Simulation summary

With r2SCAN+rVV10, we obtain for the (11$\bar{2}$0) Cu$_{2}$CaSrP$_{2}$ surface (P$\bar{3}$m1) (8.0 Å film) an IP of 3.49 eV.

Calculations on the (010) AlY$_{4}$Se$_{2}$ surface (Cmcm) (13.2 Å film) with HISS yield a work function of 2.93 eV.

With r²SCAN, we obtain for a cadmium dopant on a molybdenum site in A15 trimolybdenum silicide (Pm$\bar{3}$n) (1 in 24) (remark: doubtful: the average over energy may be far from the value at the Fermi level itself, and can even change the other way) a density of electronic states g(E) within roughly 0.4 eV on either side of the Fermi level of 0.492 states/eV per atom.

With r²SCAN, we obtain for an iron dopant on a cobalt site (12-fold site) in gamma′-tetracobalt nitride (1 in 32) a lattice parameter a of 3.706 Å, a ⟨d⟩ from the doped site to its 12 NNs of 2.598 Å and a relative change in volume per atom of 0.170 %.

Calculations on a neutral palladium-site vacancy (site 1 of 5) in AgPd$_{14}$Cr (P4/mmm) (32-atom cell) with GGA-PBEsol yield a density of electronic states g(E) within roughly 0.4 eV on either side of the Fermi level of 1.317 states/eV per atom, a spin polarization near the Fermi level of 18.23 % and a largest single-site spin moment (m$_{max}$) of 2.828 μ_B.

Calculations on SiBiTe3 (R-3) with rVV10 (remark: without LO-TO splitting) yield a highest phonon wavenumber at q = 0 (without LO–TO splitting) of 463 cm-1.

With optB88-vdW, we obtain for a vanadium dopant on a platinum site (next to 3 Pt and 3 Te) in mitrofanovite Pt$_{3}$Te$_{4}$ (1 in 12) (remark: doubtful: it includes the strain energy of another functional's geometry) a ΔE$_{sub}$ of 0.16 eV.

With GGA-PBEsol, we obtain for a neutral molybdenum antisite on the aluminum site (next to 8 Al, 2 Nb and 2 Ti) in Al$_{12}$Mo$_{2}$NbTi (I4/mmm) (32-atom cell) a density of electronic states g(E) within roughly 0.4 eV on either side of the Fermi level of 0.436 states/eV per atom.